First-principles data

Au3 In3 Sn2, thin (110)-oriented layer, ~10 Å thick ({110} of the parent tetragonal lattice), outermost In replaced by Sb
functional: HSE
work function: 4.49 eV

Pt4S3Se5, Bi substituting for Pt (site 4 of 4) in a sheet, 12.5% Bi
functional: HSE
remark: doubtful: a missing or small moment may come from starting with too little spin, or none
work function: 5.14 eV

Ir3Rh3Pt (R-3), (0001) surface, 8.8 Å film
functional: r²SCAN+SOC
work function: 5.38 eV

monoclinic As1 P1 (P2/m), ultrathin sheet, layer count 3
functional: rVV10
work function: 4.48 eV

rhombohedral Al2 La1 Y4 (R-3m), (10-11) face, 13.5 Å thick layer
functional: HISS
work function: 3.08 eV

orthorhombic Ir5 Rh4 (Immm), (001) face, 22.8 Å thick layer
functional: OFR2
work function: 5.39 eV

monoclinic Pd1 Pt1 Se2 Te2 (P2_1/c), (010) face, 16.3 Å thick layer
functional: TASK
work function: 4.84 eV

tetragonal Ir1 O6 Sc2 (P4_2/mnm), (001) face, 18.7 Å thick layer
functional: r²SCAN
work function: 3.92 eV

L12 TiIr3 (Pm-3m), (111) face, 11.1 Å thick layer
functional: r²SCAN
work function: 5.05 eV

Mg4CuIn (C2/c), (010) surface, 12.4 Å film
functional: WC
work function: 3.34 eV

tetragonal Pd2 Ta1 (I4/mmm), (001) face, 4.2 Å thick layer
functional: optB88-vdW
work function: 5.15 eV

monoclinic Al6 Cu2 Ni1 Pt1 (Cm), (010) face, 6.2 Å thick layer
functional: MS0
work function: 4.71 eV